crystal	symmetry	system	method	remark	result
tetragonal CoCuAl2	P4/mmm	(110) slab, slab thickness = 10.1 Å	DFT (r2SCAN)	-	magnetic moment per atom 0.20 μ_B/atom
Ni3Sn	Pmmn	(100) surface, 8.4 Å film	MACE-MPA-0 (machine-learned potential)	-	E_surf 1.54 J m-2
tetragonal YScInN3	I4mm	-	DFT (PBEsol)	-	calculated largest gap near EF 0.568 eV; calculated occupied-unoccupied gap 0.568 eV
rhombohedral La2FeAlO6	R-3	-	MACE-MPA-0 (machine-learned potential)	not the ground state; without LO-TO splitting	highest optical phonon frequency at Γ 585 cm-1